Formula & Space group & Case & Method & Electron affinity [eV] & experimental value \\
\hline
(100)-oriented tin diiodide surface & C2/m, #12 & I termination above Sn, from the bulk band edges & HSE06 & 4.00 & - \\
magnesium niobium sulfide MgNb2S4 & Pnnm, #58 & (100)-oriented surface, 2 S termination above MgNb2, from the bulk band edges & r2SCAN & 4.17 & - \\
(110)-oriented ordered chalcopyrite zinc tin phosphide surface & - & P termination above ZnSn, from the bulk band edges & HSE06 & 3.91 & ZnSnP2 (chalcopyrite, I-42d): electron affinity 4.25 eV \\
(001)-oriented tin(II) oxide carbodiimide surface & Pccn, #56 & half a plane of O termination above N, from the bulk band edges & r2SCAN & 3.80 & - \\